First-principles data

HISS run on (101) BaMg2Bi2 surface [I4/mmm], slab thickness = 17.6 Å finished: electron affinity χ = 3.64 eV
HISS run on Li3SbNi2O6 [C2/m], (010) surface, 8.9 Å film finished: electron affinity χ = 1.97 eV